First-principles data

Crystal	Symmetry	Theory	Result
BiSI	No. 59	DFT-r2SCAN	electronic dielectric constant 8.98
SbS2	No. 12	DFT-r2SCAN	electronic dielectric constant 7.82; lowest Γ-point optical vibrational wavenumber 24 cm^-1; highest optical phonon frequency for q → 0 including the nonanalytic term 480 cm^-1; mean infrared-active phonon frequency 24 cm^-1
NaAg3Sc4S8	No. 164	DFT-r2SCAN	electronic dielectric constant 8.09
V2Te4O13	No. 14	DFT-r2SCAN	electronic dielectric constant 4.68
I2O5	No. 14	DFT-r2SCAN	electronic dielectric constant 4.80
MgMoO4	Cmcm	DFT (LDA)	electronic dielectric constant 3.50; lowest Γ-point optical vibrational wavenumber 111 cm^-1; highest optical phonon frequency for q → 0 including the nonanalytic term 1007 cm^-1
Ag2TaVO6	No. 26	DFT-r2SCAN	electronic dielectric constant 6.11; frequency of the lowest-lying optical mode 37 cm^-1; highest optical phonon frequency for q → 0 including the nonanalytic term 910 cm^-1; maximum principal refractive index n_max 2.62; max. principal BEC of Ta 9.24 e
LuScW2N6	No. 146	DFT-r2SCAN	electronic dielectric constant 11.19